First-principles data

At the DFT-PBEsol level, cubic Co4Al3Si in Im-3m, No. 229 shows an E_mix (ref. CoSi and CoAl, both Pm-3m) of -31.79 meV atom⁻¹, a Hill-averaged Poisson ratio of 0.293, a longitudinal sound velocity vl (polycrystalline) of 7.188 km/s, a shear sound speed (polycrystalline) of 3.887 km/s and an elastic Debye temperature θD of 580.9 K.
At the SevenNet-0 (machine-learned potential) level, tetragonal ZrPb2CGe2 in I-4m2, No. 119 (remark: doubtful: it relaxed to a cell whose proportions differ from the given one's by over 8%) shows a cell volume per atom of 26 Å3/atom.
According to DFT-PBEsol, orthorhombic WRuAl2 in Ama2, No. 40 has a cell volume per atom of 14 Å3/atom.
At the DFT (r2SCAN) level, tetragonal CsMg4Sb3 in P4/mmm, No. 123 shows a density of 3.820 g/cm3, a mean NN distance of 3.003 Å, a lattice parameter a of 4.739 Å, a lattice parameter c of 11.53 Å and a d_avg (Sb site to first-shell neighbours) of 2.903 Å.